{"compound": "4H-silicon carbide", "space_group": "#186", "system": "substitutional strontium on the silicon site, 2a site, CN = 4 (C), d_avg = 1.88 Å", "method": "r2SCAN with HSE06 band edges", "remark": "such peaks were too low in GaN", "peak emission energy E_em for electron capture at charge 0 (if radiative) [eV]": 1.37}
{"compound": "reaction SiOC(CH3)(CHC(CH3)(O))* → acac* + Si* on Si-terminated NiSi2(111)", "system": "acac: acetylacetonate", "method": "RPBE//rev-vdW-DF2", "remark": "not checked against measurements", "energy of reaction with all species adsorbed separately [eV]": -0.09}
{"compound": "amorphous InGaZnO4 of low density (5.53 g/cm³)", "system": "In atom (bonded to 5 O; to 6 O without the defect; 2.49 Å from the defect) at an O vacancy (charge +2; the missing O was bonded to 3 In and 1 Ga; nearest metals In at 1.7 Å, Ga at 2.5 Å, In at 2.5 Å, In at 2.6 Å and Zn at 3.0 Å)", "method": "LAK on r2SCAN geometries", "remark": "such values missed their lab check, which had only other elements; a learned potential made the glass; includes a lasting rearrangement of the glass", "C_Q (e²qQ/h) of ¹¹⁵In [MHz]": -248}
{"compound": "SrIrIn4 intermetallic", "space_group": "#51", "system": "r2SCAN-relaxed structure, b < c < a", "method": "HSE06 + Boltzmann transport with a constant mean free path", "remark": "the same calculation in r2SCAN missed its lab check", "initial slope dρ_H/dB of the ordinary Hall resistivity for B ∥ a at 295 K (negative if electron-like) [×10⁻¹⁰ m³/C]": 8.18, "ordinary Hall effect (OHE) coefficient in a weak b-axis magnetic field at 295 K (negative for electrons) [×10⁻¹⁰ m³/C]": 4.67, "low-field ordinary R_H (295 K, H ∥ c) [×10⁻¹⁰ m³/C]": 10.0, "low-field ordinary Hall constant at 295 K, averaged over field directions (positive if hole-like) [×10⁻¹⁰ m³/C]": 7.63}
{"compound": "WCl6 adsorbed on Ru(0001), with a quarter layer of O in hcp hollows (2×2)", "system": "coverage 0.99 per nm², reacted: split into WCl4 (on O and Ru) and 2 × Cl (on Ru), 2 W-Cl bonds opened", "method": "r2SCAN+rVV10", "shortest W-Ru bond length between adsorbate and surface [Å]": 2.53, "shortest Cl-Ru bond length between adsorbate and surface [Å]": 2.41, "shortest W-O bond length between adsorbate and surface [Å]": 1.75}
{"compound": "SiO2 (amorphous, 4.1 surface OH per nm²)", "system": "C atom (in C4H10Al; bonded to 3 H and C; one of 2 alike) of reacted AlEt3 (split into C4H10Al (on O) and C2H5 (on Si)), adsorbed at a surface density of 0.69 × 10¹⁴ per cm²", "method": "HSE06 ΔSCF on r2SCAN+rVV10 geometries", "remark": "not checked against measurements; one small patch, and a learned potential made the glass; the surface is metastable, as it has a lower form; other products may be lower", "C 1s core-level shift (CLS) referenced to the C atom with 3 H and one C as neighbors in an isolated triethylaluminum (TEA) molecule [eV]": -0.42}
{"compound": "Lu-doped wurtzite Al0.75Sc0.25N with Lu on 12.5% of cation sites", "system": "fully relaxed, single Al30Sc12Lu6N48 SQS, single domain", "method": "DFT (LDA)", "remark": "not checked against measurements", "piezoelectric modulus e33 [C/m²]": 2.96, "piezoelectric modulus e31 [C/m²]": -0.85, "piezoelectric modulus e15 [C/m²]": -0.25, "e31,f [C/m²]": -3.10}
{"compound": "amorphous In-Ga-Zn oxide (In:Ga:Zn = 1:2:1)", "system": "O atom (bonded to 2 In and 1 Ga at 1.81 to 2.11 Å) (the lower in coupling of 2 such), defect-free, quenched sample 2", "method": "LAK on r2SCAN geometries", "remark": "such values missed their lab check; a learned potential made the glass", "NQCC C_Q for ¹⁷O [MHz]": 4.59}
{"compound": "O vacancy near the interface of SiO2 on Si3N4", "system": "z = 1.4 Å into a-SiO2 (z = 0 at interface 2), bonding neighbors: 2 Si, E_F = 0 at the a-Si3N4 VBM, O2 molecules as chemical potential reference", "method": "DFT-HSE06", "remark": "one site in one model; not checked against measurements", "E^f (q = +2) [eV]": 4.86, "E^f (q = +1) [eV]": 5.55}
{"compound": "elementary step SiF4* → SiF3* + F* on Si-terminated MoSi2(10-11) (hexagonal phase)", "method": "harmonic transition-state theory on r2SCAN+rVV10//rev-vdW-DF2", "remark": "the same calculation in rev-vdW-DF2 missed its lab check on barriers", "log10 k_fwd (s⁻¹) at 200 °C": 0.7, "log10 k_fwd (s⁻¹) at 300 °C": 2.7, "log10 k_fwd (s⁻¹) at 400 °C": 4.1, "log10 of the reverse reaction rate per site in s⁻¹ at unit coverages and 300 °C": 0.7, "log10 of the reaction probability per gas-surface collision at 300 °C": -10.2}
{"compound": "protolytic elimination of H2 from SiHCl3 + HN(CH3)2 to form SiCl3N(CH3)2 in the gas phase", "method": "transition-state theory with Eckart tunneling on PBE0-D3(BJ)//ωB97X-D3(BJ)", "remark": "the same calculation in ωB97M-V missed its lab check on rates", "log₁₀ of the rate coefficient in cm³ molecule⁻¹ s⁻¹ at 100 °C in the high-pressure limit": -29.5, "log₁₀ of the rate coefficient in cm³ molecule⁻¹ s⁻¹ at 200 °C in the high-pressure limit": -26.6, "log₁₀ of the rate coefficient in cm³ molecule⁻¹ s⁻¹ at 300 °C in the high-pressure limit": -24.5, "log₁₀ of the rate coefficient in cm³ molecule⁻¹ s⁻¹ at 400 °C in the high-pressure limit": -23.0}
{"compound": "SnO2:Ta (P42/mnm, 4.17% of the Sn sublattice, [Ta] = 1.1×10²¹ cm⁻³)", "system": "neutral dopants in a periodic supercell, undoped r2SCAN lattice parameters, without SOC", "method": "LAK on r2SCAN geometries", "remark": "the same calculation in HSE06 missed its lab check", "conduction-electron optical mass m_opt [m_0]": 0.427, "unscreened plasma energy ħω_p [eV]": 1.93}